r2SCAN predicts that scheelite-type AgTcO4 has a shear modulus of 14 GPa and a Young's modulus of 37 GPa.
r2SCAN+rVV10 predicts that trigonal MnPt2Se6 [P-31m, trigonal] (remark: the magnetic order is undecided) has a net magnetic moment of 0.34 μB/atom.
r2SCAN+rVV10 gives triclinic CrIn3Al8Sb12 (1 0 1) [P1, triclinic] a surface energy of 0.67 J/m2.
r2SCAN+U predicts that monoclinic Cu16Mg7FeO32 [C2, monoclinic] (remark: the magnetic order is undecided) has a largest atomic moment of 3.75 μB, a magnetisation of 0.07 T, a size of the spin polarisation at Fermi level of 86 % and a lead of parallel spins over the best other order of -4 meV per magnetic atom.
r2SCAN+rVV10 gives PbS2 [I4/mcm] a share of the equilibrium shape on {001} of 1.5 %.
r2SCAN+rVV10 predicts that orthorhombic HgZn2Te2S [Cmc21, orthorhombic] has a net magnetic moment of 0.00 μB/atom.
r2SCAN+rVV10 predicts that cubic AuBi2 [Pa-3, cubic] has a volume of 27.9 Å³/atom.
HSE06 gives CdZnTe2 [I-42d] a calculated least direct gap of 1.85 eV and a calculated band gap with spin-orbit coupling of 1.55 eV.